* Y4SnC2Bi (space group P-6m2), (11-20) surface, 5.4 Å film: r²SCAN surface formation energy 1.31 J/m²
* Bi$_2$Ga(110) (space group No. 139), 13.2 Å film: HSE12s (remark: doubtful: it includes the strain energy of another functional's geometry) surface formation energy 0.30 J/m²
* PtCuZn3 (space group C2/c), (001) surface, 6.5 Å film: r2SCAN+SOC (remark: doubtful: it includes the strain energy of another functional's geometry) surface formation energy 1.14 J/m²
* Ni$_5$Ir$_4$(110) (space group No. 139), 11.0 Å film: HSE03 (remark: doubtful: it includes the strain energy of another functional's geometry) surface formation energy 2.64 J/m²
* Au(0001), 9.8 Å film: HSE (remark: doubtful: it includes the strain energy of another functional's geometry) surface formation energy 0.80 J/m²; vs expt.: Au (Fm-3m): mean surface energy 1.37 J/m²
* NiV(110) (space group No. 123), 8.8 Å film: MEAM (force field) surface formation energy 2.14 J/m²
* Ga$_2$Fe$_3$(10$\bar{1}$1) (space group No. 166), 10.1 Å film: PET-OMat-S (machine-learned potential) surface formation energy 1.54 J/m²
* In$_4$N$_3$As(11$\bar{2}$0) (space group No. 156), 9.2 Å film: N12 (remark: doubtful: it includes the strain energy of another functional's geometry) surface formation energy 0.56 J/m²
* ilmenite-type SnZnO$_3$(10$\bar{1}$1) (space group No. 148), 4.4 Å film: r2SCAN+D3(BJ)-ATM surface formation energy 1.91 J/m²
* CrTa$_4$(100) (space group No. 87), 10.8 Å film: SevenNet-l3i5 (machine-learned potential) surface formation energy 2.41 J/m²
* CuScSrSSe$_2$(110) (space group No. 63), 7.5 Å film: r²SCAN surface formation energy 0.66 J/m²
* RhIr$_2$(001) (space group No. 71), 4.0 Å film: r²SCAN surface formation energy 3.22 J/m²
* CuHfSc(110) (space group No. 107), 6.7 Å film: r²SCAN surface formation energy 1.48 J/m²
* RbGeVCl6 (space group P312), (11-20) surface, 9.8 Å film: MACE-MPA-0+D3(BJ) (machine-learned potential) surface formation energy 0.22 J/m²
* Pd$_2$Mo(100) (space group No. 63), 4.1 Å film: EAM (force field) surface formation energy 1.55 J/m²
* Al$_2$GaN$_3$(100) (space group No. 12), 12.3 Å film: r2SCAN+D3(BJ) surface formation energy 1.64 J/m²
* Ag$_3$Pd$_2$Mg$_3$(10$\bar{1}$0) (space group No. 189), 6.3 Å film: r2SCAN+SOC (remark: doubtful: it includes the strain energy of another functional's geometry) surface formation energy 1.26 J/m²
* MnBSi(010) (space group No. 11), 7.1 Å film: MACE-MPA-0 (machine-learned potential) surface formation energy 1.77 J/m²
* ordered CdS$_{0.75}$Se$_{0.25}$(010) (space group No. 31), 14.4 Å film: r2SCAN+SOC (remark: doubtful: it includes the strain energy of another functional's geometry) surface formation energy 0.39 J/m²
* Y2PdGe2 (space group P4/mbm), (100) surface, 10.1 Å film: GGA-PBEsol surface formation energy 1.39 J/m²
* ZrSc$_2$O(11$\bar{2}$0) (space group No. 194), 6.3 Å film: HSE (remark: doubtful: it includes the strain energy of another functional's geometry) surface formation energy 1.37 J/m²
* VAg$_2$KO$_4$(100) (space group No. 121), 11.6 Å film: GGA-PBEsol surface formation energy 0.34 J/m²
* ordered Ga$_{0.8}$Al$_{0.2}$Sb(100) (space group No. 119), 8.7 Å film: HSE surface formation energy 0.55 J/m²
* SnY$_5$S$_4$(100) (space group No. 87), 13.3 Å film: HSE12s (remark: doubtful: it includes the strain energy of another functional's geometry) surface formation energy 0.81 J/m²
* Hg$_2$Rb$_4$O(110) (space group No. 12), 12.3 Å film: r²SCAN surface formation energy 0.15 J/m²
* Ag$_2$Pt(10$\bar{1}$1) (space group No. 164), 4.6 Å film: EAM (force field) surface formation energy 1.57 J/m²
* B19 TiAu (space group Pmma), (100) surface, 4.6 Å film: HSE (remark: doubtful: it includes the strain energy of another functional's geometry) surface formation energy 1.56 J/m²
* NiTiMg(100) (space group No. 129), 6.0 Å film: PET-OMat-S (machine-learned potential) surface formation energy 1.57 J/m²
* YPt2In (space group P21/m), (010) surface, 8.7 Å film: r²SCAN surface formation energy 1.39 J/m²
* HfNi2As2 (space group P-3m1), (11-20) surface, 7.9 Å film: MACE-MPA-0 (machine-learned potential) surface formation energy 1.20 J/m²
* Zn$_6$Zr$_5$Y(001) (space group No. 71), 14.1 Å film: PET-MAD-S 1.6 (machine-learned potential) surface formation energy 1.84 J/m²
* Cu$_5$Si(10$\bar{1}$0) (space group No. 189), 3.8 Å film: HSE12s (remark: doubtful: it includes the strain energy of another functional's geometry) surface formation energy 1.30 J/m²